Compound & Case & Method & Remark & log10 of the upper limit to the rate constant in s⁻¹ at 300 °C in 100 Pa of N2 \\
\hline
the gas-phase reaction WOI → WO + I & - & a collision-limit estimate on PBE0-D3(BJ) with Lindemann falloff & not checked against measurements; spin-orbit coupling is treated only roughly; a ground state's spin is unsure & -19.9 \\
gas-phase reaction cyclo[C(C(CH2)(CH3))CHCHC(CH3)CHCH] → cyclo[C(C(CH2)(CH3))CHCHC(CH2)CHCH] + H & - & a collision-limit estimate on PBE0-D3(BJ) with Lindemann falloff & not checked against measurements & -16.2 \\
gas-phase reaction AlH2(EtCp) → AlH(EtCp) + H & - & a collision-limit estimate on ωB97M-V//PBE0-D3(BJ) with Lindemann falloff & not checked against measurements & -14.5 \\
the gas-phase reaction cyclo[CH(SiCl3)CHCHCHCH] → Cp + SiCl3 & - & a collision-limit estimate on ωB97M-V//PBE0-D3(BJ) with Lindemann falloff & not checked against measurements & -9.2 \\
gas-phase reaction CH2CHCHCH2 → CH2CHCCH2 + H & - & a collision-limit estimate on CCSD(T)//PBE0-D3(BJ) with Lindemann falloff & not checked against measurements & -21.1 \\
gas-phase reaction CH2CHCCH → CH2CCCH + H & - & a collision-limit estimate on PBE0-D3(BJ) with Lindemann falloff & not checked against measurements & -18.7 \\
gas-phase reaction CH2CNH → CH2CN + H & - & a collision-limit estimate on PBE0-D3(BJ) with Lindemann falloff & not checked against measurements & -12.4 \\
gas-phase reaction CH3C(CH2)CCH → CH2CCCH + CH3 & - & a collision-limit estimate on CCSD(T)//PBE0-D3(BJ) with Lindemann falloff & not checked against measurements & -16.0 \\
gas-phase reaction Al(N(CH3)2)3 → Al(N(CH3)2)2 + N(CH3)2 & - & a collision-limit estimate on r²SCAN-D4//PBE0-D3(BJ) with Lindemann falloff & not checked against measurements & -11.6 \\
gas-phase reaction Al(CH3CH(CH2)CH3)2(MeCp) → Al(CH3CH(CH2)CH3)(MeCp) + CH3CH(CH2)CH3 & - & a collision-limit estimate on CCSD(T)//PBE0-D3(BJ) with Lindemann falloff & not checked against measurements & -7.3 \\
gas-phase reaction CH3NHCHCH2 → CH2CHNH + CH3 & - & a collision-limit estimate on PBE0-D3(BJ) with Lindemann falloff & not checked against measurements & -8.6 \\
gas-phase reaction Cu(P(CH3)3)(acac) → Cu(P(CH3)3) + acac & acac: acetylacetonate & a collision-limit estimate on ωB97M(2)//PBE0-D3(BJ) with Lindemann falloff & not checked against measurements & -20.0 \\
gas-phase reaction Ni(iPr-dad)2 → Ni(CH3CH(CH3)NCHCHNCHCH3)(iPr-dad) + CH3 & iPr-dad: 1,4-diisopropyl-1,4-diazabutadiene & a collision-limit estimate on r²SCAN-D4//PBE0-D3(BJ) with Lindemann falloff & not checked against measurements; a ground state's spin is unsure & 0.8 \\
gas-phase reaction PhEt → cyclo[C(CHCH3)CHCHCHCHCH] + H & PhEt: ethylbenzene & a collision-limit estimate on ωB97M-V//PBE0-D3(BJ) with Lindemann falloff & not checked against measurements & -16.3 \\
gas-phase reaction AlH2(acac) → AlH2 + acac & acac: acetylacetonate & a collision-limit estimate on ωB97M(2)//PBE0-D3(BJ) with Lindemann falloff & not checked against measurements & -32.1 \\
gas-phase reaction CH2CHCHCCCH2 → CH2CHCCCCH2 + H & - & a collision-limit estimate on ωB97M(2)//PBE0-D3(BJ) with Lindemann falloff & not checked against measurements & -16.7 \\
gas-phase reaction BHBr2 → BHBr + Br & - & a collision-limit estimate on ωB97M-V//PBE0-D3(BJ) with Lindemann falloff & not checked against measurements & -26.2 \\
gas-phase reaction Sc(Me-amd)3 → Sc(CH3NC(CH2)NCH3)(Me-amd) + HMe-amd & HMe-amd: N,N'-dimethylacetamidine, Me-amd: N,N'-dimethylacetamidinate & transition-state theory on ωB97M(2)//PBE0-D3(BJ) with Lindemann falloff & the same calculation in ωB97M-V missed its lab check on main-group rates; the saddle lies below the separated products & -7.3 \\
gas-phase reaction RuCl2(CO)3 → RuCl2(CO)2 + CO & - & a collision-limit estimate on PBE0-D3(BJ) with Lindemann falloff & not checked against measurements & 3.6 \\
gas-phase reaction CH3C(O)CHCCH2 → CH2CCHCO + CH3 & - & a collision-limit estimate on PBE0-D3(BJ) with Lindemann falloff & not checked against measurements & -13.5 \\
gas-phase reaction CH3CH(CH3)NH2 → CH3CHNH2 + CH3 & - & a collision-limit estimate on CCSD(T)//PBE0-D3(BJ) with Lindemann falloff & not checked against measurements & -12.0 \\
the gas-phase reaction AlH(CH3)Cl → Al(CH3)Cl + H & - & a collision-limit estimate on ωB97M(2)//PBE0-D3(BJ) with Lindemann falloff & not checked against measurements & -15.9 \\
gas-phase reaction Al(CH2CHCH2)(C2H5)2 → Al(C2H5)2 + CH2CHCH2 & - & a collision-limit estimate on CCSD(T)//PBE0-D3(BJ) with Lindemann falloff & not checked against measurements; the program warned about an electronic state & -6.9 \\
gas-phase reaction Co(EtCp)2 → Co + [CH3][CH2][C]1[CH][CH][CH]([CH]2[CH][CH][CH][C]2[CH2][CH3])[CH]1 & - & transition-state theory on ωB97M-V//PBE0-D3(BJ) with Lindemann falloff & this method missed its lab check on main-group rates; the saddle lies below the separated products; spin-contaminated; a ground state's spin is unsure; a bond opens before this saddle, over an unknown barrier; the products need a change of spin & -16.8 \\